Compound  Space group  Case  Functional  Remark  Result
TiTaNb  P3m1  -  PBEsol  without LO-TO splitting  highest phonon wavenumber at q = 0 (without LO–TO splitting) 171 cm-1
SnGe5  Cm  at a pressure of 1.5 GPa  LDA  -  volume per atom 23 A^3/atom